Simulation summary

compound & case & method & remark & core-level Hf 4f7/2 binding energy (from the vacuum level of the adsorbate-free surface, calibrated to one measured line) [eV] \\
\hline
hydroxylated m-HfO2(-111) with 2.3 terminal OH, 2.3 bridging OH and 2.3 H2O per nm² & surface Hf atom (bonded to 6 O, and to O of the adsorbate; 1.9 Å below the adsorbate-free surface's top heavy atom) beside reacted HCOOH (split into CHO2 (on Hf) and H (on O)), surface coverage 0.76 nm⁻² & PBEsol ΔSCF on r2SCAN+rVV10 geometries & its lab check passed, but had no case like this; its calibration, in a metal, may not carry over; other products may be lower; less sure for a transition metal in a compound & 20.73 \\